Simulation summary

[DFT (PBEsol)] ordered Mg0.25Cd0.75F2 in Immm, orthorhombic: lowest q = 0 optical phonon frequency ν_opt (minus sign if imaginary) = 35.75 1/cm, average electronic part of the relative permittivity = 2.495, long-wavelength index of refraction (isotropic average) = 1.579
[HSE06 hybrid DFT] Hf2TiCoV4Ge4 in Amm2, orthorhombic, pressurized to 10 GPa: electronic DOS in a window of about ±0.4 eV centered on the Fermi energy = 0.453 states/eV per atom
[HSE06 hybrid DFT] FeB-type TiSi in Pnma, +1.12% shear strain between [100] and [010]: electronic DOS in a window of about ±0.2 eV centered on the Fermi energy = 0.179 states/eV per atom, strain energy = 0.912 meV atom⁻¹, σ_shear = 1.794 GPa
[PET-OMat-S (machine-learned potential)] CaMgIn in P4/nmm, tetragonal: C11 = 37.09 GPa, C12 = 38.09 GPa, C13 = 22.47 GPa, C33 = 55.41 GPa, C44 = 19.89 GPa
[PBEsol+U] CaFeOS in P21, monoclinic, ε_biax = +2.4% in the (100) plane: net magnetization = 0.00 Bohr magnetons per atom
[r2SCAN+D3(BJ)-ATM] La2OSe2 in Ibam, orthorhombic: reciprocal of the direction-averaged inverse hole effective mass = 0.515 mₑ
[MS-B86bl] TaW2VP4 in C2, monoclinic: electronic DOS in a window of about ±0.2 eV centered on the Fermi energy = 0.459 states/eV per atom
[DFT (PBEsol)] Pd5Li in Cmmm: electronic DOS in a window of about ±0.2 eV centered on the Fermi energy = 1.150 states/eV per atom, isotropic shear modulus μ (Hill approximation) = 58.87 GPa, isotropic Young's modulus in the Voigt–Reuss–Hill (VRH) scheme = 157.6 GPa, Voigt-Reuss-Hill Poisson ratio ν_VRH = 0.338, polycrystalline longitudinal sound velocity = 4.774 km/s, isotropic aggregate VS = 2.360 km/s
[PBEsol+DMFT] IrPd in R-3m: largest persistent d-electron local moment in the paramagnet = 0.047 μ_B, maximum equal-time d-shell moment = 0.776 μ_B, ratio of the quasiparticle effective mass to the band mass = 1.035
[HSE06 hybrid DFT] ordered Ge0.5Si1.5C3 in Cm, monoclinic, pressurized to 15 GPa: calculated band gap = 0.00 eV
[DFT (PBEsol)] HfTi4VN6 in P4/mmm, tetragonal: volume = 9.6 Å^3/atom
[HSE06 hybrid DFT] CaCdPH in R-3m, rhombohedral: formation enthalpy = -0.65 eV per atom
[DFT (PBEsol)] Ca3Cu2 in P-3m1: ρλ perpendicular to the c-axis = 15.66 10⁻¹⁶ Ω m², c-axis resistivity scaling figure of merit (ρ0λ) = 12.49 10⁻¹⁶ Ω m², Voigt-Reuss-Hill Poisson ratio ν_VRH = 0.333, polycrystalline longitudinal sound velocity = 3.871 km/s, isotropic aggregate VS = 1.936 km/s, θD from elastic constants = 219.0 K
[TM] NbMoPd in P4/nmm, tetragonal, ε_biax = +1% in the (001) plane: electronic DOS in a window of about ±0.2 eV centered on the Fermi energy = 0.695 states/eV per atom, strain energy = 3.125 meV atom⁻¹, average in-plane stress (tensile positive) = 3.366 GPa
[WC] BaTeSe2 in P4mm, tetragonal: C44 = 11.25 GPa, Voigt-Reuss-Hill Poisson ratio ν_VRH = 0.284, polycrystalline longitudinal sound velocity = 3.516 km/s, isotropic aggregate VS = 1.931 km/s, θD from elastic constants = 204.4 K
[HSE06 hybrid DFT] MgZn2SeTe2 in P3m1, trigonal, +1.2% uniaxial strain parallel to [0001]: calculated lowest direct bandgap = 1.502 eV
[HSE06 hybrid DFT] Na2InGaSe4 in I-4, tetragonal, pressurized to 1.5 GPa: lattice constant a = 6.681 Å, cell parameter along the c axis = 9.750 Å, ρ = 4.170 g/cm³, average distance from each atom to its closest neighbor = 2.533 Å, shortest bond length from Ga to its first coordination sphere = 2.396 Å, longest Ga bond length in the first coordination shell = 2.396 Å
[r2SCAN+rVV10] MgNb2Ru3 in P4/mmm, tetragonal: volume = 15.5 Å^3/atom
[MS2] TiGe in P4/mmm, tetragonal: volume = 15.6 Å^3/atom
[r2SCAN+rVV10] Cs6H4IBr in C2/m: formation enthalpy = -0.87 eV per atom
[r2SCAN0] ordered GeS0.5Te0.5 in R3m, rhombohedral: calculated band gap = 1.49 eV
[HSE06+D3(BJ)] LaSc2F3At6 in Cm: calculated band gap = 2.16 eV
[rVV10] YHI2 in P63/mmc, hexagonal: conduction-band effective mass = 0.73 mₑ
[r2SCAN+D3(BJ)] ZrTeHCl in R3m: lowest q = 0 optical phonon frequency ν_opt (minus sign if imaginary) = 136.1 1/cm
[DFT-LDA] B2 PdAl in Pm-3m, +2.4% biaxial strain in the (001) plane: electronic DOS in a window of about ±0.2 eV centered on the Fermi energy = 0.321 states/eV per atom, average electron speed at the Fermi level = 10.25 10⁵ m/s
[DFT (PBEsol)] Tl2CdSnTe3Se in Cm, monoclinic: electronic DOS in a window of about ±0.2 eV centered on the Fermi energy = 0.386 states/eV per atom
[PET-OMat-S (machine-learned potential)] NaSrSeCl in R3m: volume = 29.1 Å^3/atom
[DFT-LDA] MgO4 in P2/m, monoclinic: formation enthalpy = -1.09 eV per atom
[r2SCAN meta-GGA] SrZnTeO5 in C2/c, monoclinic: formation enthalpy = -1.90 eV per atom
[TM] LaGaAl3 in Fmm2, orthorhombic: volume = 20.2 Å^3/atom
[DFT (PBEsol)] Ca2PN3 in Cmc21: B0 = 125 GPa
[r2SCAN+D3(BJ)] Hf5S3Se5Te2 in P3m1, +4.5% biaxial strain in the (0001) plane: lowest q = 0 optical phonon frequency ν_opt (minus sign if imaginary) = 11.38 1/cm